DFT results

1. cubic O₃SrTi [Pm-3m], Y dopant on a Ti site: r²SCAN distance from the Y atom to its nearest neighbour, O (charge +1) 2.12 Å, displacement of the Y atom from the lattice site (charge +1) 0.15 Å